According to r2SCAN, C₃Ta₂V [P3̄m1, #164] has a K_0 of 298 GPa.

At the r2SCAN level, InPd [Pm3̄m, #221] shows a magnetic moment per atom of 0.00 μB/atom.

At the r2SCAN+rVV10 level, Br₄CuGa [P4̄2c, #112] shows an atomic volume of 27.9 Å³/atom.

At the r2SCAN level, SrTe3O8 [C2/c] shows a lattice contribution to the thermal conductivity at 300 K, maximized over direction (Boltzmann equation, r2SCAN functional) of 6.52 W/(m·K).

According to LDA against the same structure relaxed again, CsCl-type AuCs (compare: structure) has a LDA energy relative to the lower-energy structure reported for its trial of 61 meV per atom.

At the r2SCAN+rVV10 level, AlCdCuTe₃ [I4̄2d, #122] shows a magnetic moment per atom of 0.00 μB/atom.

According to r2SCAN+rVV10, InS₃Sc [Cmc2₁, #36] has a lattice contribution to the thermal conductivity at 300 K, maximized over direction (Boltzmann equation, r2SCAN functional) of 8.15 W/(m·K).

According to r2SCAN, MgOSc₃ [Pm3̄m, #221] has an atomic volume of 18.0 Å³/atom.

According to the Bethe-Salpeter equation for an X-ray absorption spectrum (on r2SCAN's bands), O₃PRb₂ [C2/m, #12] (remark: at one of O's 2 sites) has an O K-edge XANES first-peak cross section (BSE) of 2.84 Mb.

At the linear response in r2SCAN level, KAgCd [Imma] shows an electron-phonon interaction constant λ of 0.32.

According to r2SCAN, the (0001) surface of BiO₆RuTi [P312, #149] has a surface energy σ of 0.57 J/m^2.

According to r2SCAN, Li4CoTeO6 [C2] (remark: the magnetic order is undecided) has a max. atomic moment of 2.52 μ_B and a μ_0M_s of 0.32 T.

According to r2SCAN, the (201) surface of Ge₂Ir₂La [P4/nmm, #129] has a workfunction of 3.61 eV.

According to r2SCAN+rVV10, GeS₃Si [C2/m, #12] has an atomic volume of 21.9 Å³/atom.

According to r2SCAN, Au₃Pt [R3̄m, #166] has a rigidity modulus of 32 GPa and an E of 90 GPa.

According to an index that was given by hand, Ba₂N₃U [Cmme, #67] (gap: HSE06, wavelength: 193, period: 100, width: 30, height: 150) (remark: with an index that was given by hand) has a wire-grid extinction ratio (ER) at λ = 193 nm of 26.3 dB, a transmittance of the wire-grid polariser at a wavelength of 193 nm of 28 %, a film n at 193 nm of 1.88 and a film k at 193 nm of 1.43.

According to a model fitted to full electron-phonon transport (PBEsol, on bands fitted to HSE06's, with spin-orbit coupling), zincblende MgS has an optimised power factor S²σ for hole doping (directional mean, model calibrated on full matrix elements) of 8.7 μW/(cm K²).

At the r2SCAN level, GaLiS₄Zn₂ [I4̄2m, #121] shows a calculated energy band gap of 3.11 eV.

At the PBEsol level, PdSbZr [Pnma, #62] shows a theoretical density of 9.21 g/cm³, an energy above the convex hull of competing phases of -11 meV per atom and a total DOS at the Fermi energy of 0.46 per eV per atom.

At the r2SCAN level, Pd₂Y₃ [R3̄, #148] shows a magnetic moment per atom of 0.00 μB/atom.

At the Boltzmann equation in the hybrid HSE06 level, ilmenite-type GeO₃Zn shows a wave-like tunneling fraction of κ_L at 300 K from the Boltzmann transport equation with HSE06 of 4.33 %, an anisotropy factor κ_lat(max)/κ_lat(min) at T = 300 K from the BTE with the HSE06 hybrid functional of 1.61, a lowest principal lattice thermal conductivity (LTC) at 300 K from an HSE06 phonon BTE calculation of 6.23 W/(m·K), a HSE06 mean relative line width of the phonon modes at 300 K from the Peierls-Boltzmann equation of 1.86 % and a Tr(κ_ph)/3 at 300 K at the HSE06 level of 8.77 W/(m·K).

At the r2SCAN+rVV10 level, Ca₃Ga₁₁ [Immm, #71] shows a theoretical density of 5.44 g/cm³, an energy above the convex hull of competing phases of 45 meV per atom, an E_coh of 3.26 eV/atom and a total DOS at the Fermi energy of 0.33 per eV per atom.

At the r2SCAN+U level, CuFeO3 [R-3] shows a K_0 of 207 GPa.

According to Boltzmann equation in r2SCAN, C₂La₂Te [C2/c, #15] has a coherence fraction κ_C/(κ_P + κ_C) at 300 K from r2SCAN BTE calculations of 3.74 % and a mean phonon Γ/ω at 300 K (r2SCAN BTE) of 2.39 %.

According to r2SCAN, CN₃Ti₈ [Cmmm, #65] has an atomic volume of 12.5 Å³/atom.

At the r2SCAN level, B₁₈Ba₂Sr [P4/mmm, #123] shows a K_0 of 151 GPa.

According to HSE06, Suzuki-type Cl₈MnNa₆ has a calculated energy band gap of 5.41 eV.

According to r2SCAN, the (111) surface of GeSiV₆ [Pm3̄, #200] has a workfunction of 3.96 eV.

According to r2SCAN, Al₅ScTi₂ [P4/mmm, #123] has a theoretical density of 3.42 g/cm³, an energy above the convex hull of competing phases of 50 meV per atom, an E_coh of 4.36 eV/atom and a total DOS at the Fermi energy of 0.48 per eV per atom.

At the r2SCAN level, orthorhombic ZnSiN2 [Pna21] shows a lattice contribution to the thermal conductivity at 300 K, maximized over direction (Boltzmann equation, r2SCAN functional) of 59.99 W/(m·K).

According to r2SCAN, CdN₂W [P6₃/mmc, #194] has a K_0 of 223 GPa.

At the r2SCAN level, the (331) surface of Ag2HfIn [Fm-3m] shows a surface energy σ of 1.26 J/m^2.